First-principles data

## amorphous Ta90Ti10 oxide
r2SCAN+rVV10 results
remark: a learned potential made the glass
average Z*(O): -2.54 e
average Z*(Ta): 6.32 e
average Z*(Ti): 5.29 e

## a-Al0.6Si0.4O0.68N0.68
r2SCAN+rVV10 results
remark: a learned potential made the glass
average Z*(Al): 2.76 e
average Z*(N): -2.31 e
average Z*(O): -1.97 e
average Z*(Si): 3.14 e

## amorphous 65Al2O3-24P2O5-11B2O3 (mol%)
r2SCAN+rVV10 results
remark: a learned potential made the glass
average Z*(Al): 2.78 e
average Z*(B): 2.20 e
average Z*(O): -1.67 e
average Z*(P): 3.53 e

## a-As24Se39Te37
r2SCAN+rVV10 results
remark: a learned potential made the glass
average Z*(As): 1.88 e
average Z*(Se): -1.26 e
average Z*(Te): 0.05 e

## amorphous 60.5SiO2-16.3B2O3-14GeO2-9.3SrO (mol%)
r2SCAN+rVV10 results
remark: a learned potential made the glass
average Z*(B): 2.23 e
average Z*(Ge): 3.23 e
average Z*(O): -1.62 e
average Z*(Si): 3.24 e
average Z*(Sr): 2.41 e

## a-B0.66Zr0.16Al0.13Si0.05O0.836N0.513
r2SCAN+rVV10 results
remark: a learned potential made the glass
average Z*(Al): 2.88 e
average Z*(B): 2.15 e
average Z*(N): -2.15 e
average Z*(O): -1.89 e
average Z*(Si): 3.38 e
average Z*(Zr): 4.60 e

## amorphous 94.7SiO2-5.3La2O3 (mol%)
r2SCAN+rVV10 results
remark: a learned potential made the glass; the cells have voids
average Z*(La): 3.68 e
average Z*(O): -1.70 e
average Z*(Si): 3.26 e

## amorphous Sn65Ga35 oxide
r2SCAN+rVV10 results
remark: a learned potential made the glass
average Z*(Ga): 3.09 e
average Z*(O): -2.05 e
average Z*(Sn): 4.11 e

## amorphous 71.8HfO2-28.2Ta2O5 (mol%)
r2SCAN+rVV10 results
remark: a learned potential made the glass
average Z*(Hf): 5.18 e
average Z*(O): -2.44 e
average Z*(Ta): 5.78 e

## amorphous Y43Zr43Hf14 oxide
r2SCAN+rVV10 results
remark: a learned potential made the glass
average Z*(Hf): 4.84 e
average Z*(O): -2.52 e
average Z*(Y): 3.90 e
average Z*(Zr): 4.97 e

## amorphous 43.9Ga2O3-41.7SnO2-14.4HfO2 (mol%)
r2SCAN+rVV10 results
remark: a learned potential made the glass
average Z*(Ga): 3.06 e
average Z*(Hf): 4.80 e
average Z*(O): -2.07 e
average Z*(Sn): 4.03 e

## a-Hf0.8Y0.12Sr0.08O1.697N0.108
r2SCAN+rVV10 results
remark: a learned potential made the glass
average Z*(Hf): 4.82 e
average Z*(N): -3.04 e
average Z*(O): -2.48 e
average Z*(Sr): 2.66 e
average Z*(Y): 3.93 e

## amorphous 78HfO2-22ZrO2 (mol%)
r2SCAN+rVV10 results
remark: a learned potential made the glass
average Z*(Hf): 5.03 e
average Z*(O): -2.52 e
average Z*(Zr): 5.10 e

## a-Si0.65La0.35O0.644N0.787
r2SCAN+rVV10 results
remark: a learned potential made the glass
average Z*(La): 4.04 e
average Z*(N): -2.57 e
average Z*(O): -2.24 e
average Z*(Si): 3.14 e

## amorphous 35.1In2O3-48.6SnO2-16.2GeO2 (mol%)
r2SCAN+rVV10 results
remark: a learned potential made the glass
average Z*(Ge): 3.60 e
average Z*(In): 3.34 e
average Z*(O): -2.08 e
average Z*(Sn): 4.03 e

## amorphous 38.9Ta2O5-61.1TiO2 (mol%)
r2SCAN+rVV10 results
remark: a learned potential made the glass
average Z*(O): -2.56 e
average Z*(Ta): 6.37 e
average Z*(Ti): 5.17 e